Simulation summary

crystal; space group; case; theory; remark; defect formation enthalpy ΔHf [eV]
MgAuCu2; P4/mmm; neutral Mg on the Au site (Mg_Au), 32-atom cell, from the pure elements; HSE; doubtful: it includes the strain energy of another functional's geometry; 0.88
In2GaAl3P6; C2; neutral Al on the In site (Al_In) (site 1 of 2), 36-atom cell, from the pure elements; optB86b-vdW; doubtful: it includes the strain energy of another functional's geometry; -0.98
ScRu6P4; P-6m2; neutral P vacancy (6-fold site), 33-atom cell, from the pure elements; MACE-MPA-0 (machine-learned potential); -; 3.49
Mg5Rh6Bi; C2/m; neutral Mg on the Rh site (Mg_Rh) (8-fold site), 36-atom cell, from the pure elements; vdW-DF-C09; doubtful: it includes the strain energy of another functional's geometry; 0.45
ordered HgS0.5Se0.5; P3m1; neutral missing Hg atom (v_Hg) (next to 3 S and 1 Se), 36-atom cell, from the pure elements; GGA-PBEsol; -; 2.02
Y2Ni3Cu; P63/mmc; neutral missing Ni atom (v_Ni), 36-atom cell, from the pure elements; PET-OMat-S (machine-learned potential); -; 1.94
Pd2ZnIn; P4/mmm; neutral missing In atom (v_In), 32-atom cell, from the pure elements; r²SCAN; -; 1.13
Ag7Al; P-1; neutral N at an interstitial site (N_i), 24-atom cell, Ag-rich; r²SCAN; -; 1.76
Cu2MnGeSe4; Pmn21; neutral missing Ge atom (v_Ge), 32-atom cell, from the pure elements; MACE-MPA-0 (machine-learned potential); -; 1.61
Hf2NiSi2; P4/mbm; neutral Ni on the Si site (Ni_Si), 30-atom cell, from the pure elements; GGA-PBEsol; -; 0.83
IrCuAl2; Cmme; neutral Al-on-Ir antisite, 32-atom cell, from the pure elements; r²SCAN; -; 4.53
VW3Se8; Pmm2; neutral missing W atom (Va_W) (site 1 of 3), 24-atom cell, from the pure elements; rev-vdW-DF2; -; 3.34
ordered Mg0.5Hg0.5S; R-3m; neutral interstitial S (S_i), 28-atom cell, from the pure elements; r2SCAN+rVV10; doubtful: it includes the strain energy of another functional's geometry; 1.09
As2Te3; -; neutral As vacancy in a sheet, 35-atom cell, As-rich; r²SCAN; doubtful: the cells may differ in a second way, such as a distortion that only some of them made, so their differences needn't come from the stated change; 1.04
InGa3Al2As6; Pm; neutral As on the Ga site (As_Ga) (site 1 of 3), 48-atom cell, from the pure elements; r²SCAN; -; 2.21
RbGaSbH; P3m1; neutral Ne at an interstitial site (Ne_i), 36-atom cell, from the pure elements; GGA-PBEsol; -; 0.69